| Compound | Space group | System | Functional | d_min(As–P), q = 0 [Å] | off-center displacement of As (charge state 0) [Å] |
|---|---|---|---|---|---|
| ordered Ga₀.₇₅Al₀.₂₅P | P4̄3m | As_Ga, ordered phase of the alloy | r²SCAN | 2.50 | 0.01 |